Calculated properties

- Al3P2As [Cc]: GFN1-xTB (tight binding) V/N 21 Å3/atom
- rutile nickel difluoride, -0.8% isotropic strain within the (001) plane: DFT-PBE net magnetization 0.0 μB per atom
- Sr2MnCoO6 [P4/mmm]: PET-OMat-S (machine-learned potential) V/N 12 Å3/atom
- ZrNbTa2Si4 [Pmmm], at a pressure of 9 GPa: DFT-PBEsol longest Si bond length in the first coordination shell 2.970 Å, volume strain εV -4.819 %